BaAlSn (P-6m2, no. 187) by HSE06 (remark: without LO-TO splitting) -> highest phonon wavenumber at q = 0 (without LO–TO splitting) 317 cm^-1
Mg3BN3 (P4/mmm, no. 123), -1% uniaxial strain along [001] by PET-OMAD-S (machine-learned potential) (remark: without LO-TO splitting) -> highest phonon wavenumber at q = 0 (without LO–TO splitting) 1748 cm^-1
AgSbTe2 (Pnma, no. 62) by PBEsol (remark: without LO-TO splitting) -> highest phonon wavenumber at q = 0 (without LO–TO splitting) 168 cm^-1
L12 FePt3 (Pm-3m), -0.8% biaxial strain in the (001) plane by PBEsol (remark: not the ground state; without LO-TO splitting) -> highest phonon wavenumber at q = 0 (without LO–TO splitting) 199 cm^-1